Hf5Al2C3 (space group R-3m) / PBEsol / volume 15.5 Å³ per atom
VPtS4 (space group P2/m), under an applied pressure of 1 GPa / PBE+D3(BJ) / computed band gap 0.00 eV
CdHgZn2S4 (space group P3m1) / PBE / formation energy -0.59 eV per atom
HfZr3 (space group P6_3/mmc), (0001) biaxial strain, ε = -0.8% / PBEsol / density of states within about 0.2 eV of the Fermi level 0.945 states/eV per atom / mean in-plane stress, positive in tension -1.413 GPa
FeCoPt2 (space group Pmmm) / PBEsol / density of states within about 0.2 eV of the Fermi level 1.023 states/eV per atom / mean Fermi velocity 3.052 10⁵ m/s / spin polarisation near the Fermi level -59.58 % / largest spin moment on one atom 2.908 μB / Drude plasma energy (mean over directions) 6.234 eV / resistivity times mean free path, ρλ (mean over directions) 7.129 10⁻¹⁶ Ω m²
SnSeTe (space group P-6m2), cell parameters taken from MoSeTe / rev-vdW-DF2 / density of states within about 0.2 eV of the Fermi level 0.643 states/eV per atom
α-NaFeO2-type SrHfN2 (space group R-3m) / AM05 (remark: without LO-TO splitting) / highest zone-center phonon frequency 601 cm⁻¹
BiO2 (bismuth dioxide) (space group P4_2/mnm), +2.4% axial strain in the [001] direction / r2SCAN / mean transverse strain -0.936 %